Na2TeO3 in P21/c, Se substituting for O (site 3 of 3), 1 in 24
functional: TASK
calculated max. energy gap near EF: 4.157 eV
calculated ε(lowest unoccupied) − ε(highest occupied): 4.157 eV

ScMn2Ga4 in I4/mmm
functional: PBEsol
E_f: -0.34 eV/atom

Mg2ScSn3 in Cmmm
functional: OFR2
mean density of states in a window of roughly ±0.2 eV centred on EF: 0.457 states/eV per atom

Mg2SeI2 in P-3m1, sheet, 2 layers
functional: optB86b-vdW
E_vac − E_CBM: 3.70 eV

Ti5Ni3 in P4/mmm
functional: PBEsol
minimum optical phonon frequency ω_min at the Γ point (imaginary modes negative): 80.25 cm-1

RbLiPbCl6 in P312, (11-20) surface, 6.6 Å film
functional: HSE06
nearest-neighbor distance averaged over all atoms: 2.504 angstrom
geometric slab thickness excluding atomic radii: 7.755 angstrom
minimum distance between any two atoms: 2.349 angstrom

Pd4Au3Sn in I4/mmm, (1 0 0) surface, 10.4 Å film
functional: r2SCAN+D3(BJ)
remark: doubtful: it includes the strain energy of another functional's geometry
surface energy per unit area: 1.64 J/m2

ordered HfTa2.5Nb0.5C4 in R3m, Zr substituting for Hf (ZrHf) (site 2 of 2), 16.7% Zr
functional: MS-B86bl
mean density of states in a window of roughly ±0.4 eV centred on EF: 0.283 states/eV per atom

VSnS4 in P21/c, neutral vacant vanadium site (Va_V), 24-atom cell
functional: PBEsol
mean outward NN displacement Δr around the defect: 0.112 angstrom
displacement d_max of the most displaced host atom: 0.230 angstrom

ScFeSi in P4/nmm, (1 0 0) surface, 9.7 Å film
functional: r2SCAN
remark: doubtful
surface energy per unit area: 1.85 J/m2

Ag2SnTiS4 in Pmn21, (110) surface, 10.5 Å film
functional: HISS
ionisation energy: 6.27 eV

Ga3PSb2 in Pmm2, Te substituting for Sb (TeSb) (site 3 of 3), 1 in 8
functional: r2SCAN-L
calculated max. energy gap near EF: 0.214 eV
calculated ε(lowest unoccupied) − ε(highest occupied): 0.000 eV

Y4Sc4CdIn23 in I4/mmm
functional: LDA
mean density of states in a window of roughly ±0.4 eV centred on EF: 0.447 states/eV per atom

TiPd3 in I4/mmm
functional: r2SCAN
mean density of states in a window of roughly ±0.2 eV centred on EF: 0.463 states/eV per atom
average electron speed at the Fermi level: 3.884 10⁵ m/s

Y3RuAl3Sn2 in P-62m, (10-10) surface, 6.2 Å film
functional: HSE03
calculated band gap Eg: 0.00 eV

Nb2V2B3 in C2/m
functional: PBEsol+DMFT
maximum dynamically screened moment of a d shell in the paramagnetic state: 0.145 μ_B
largest instantaneous d-electron local moment: 1.743 μ_B
quasiparticle mass enhancement factor m*/mb: 1.160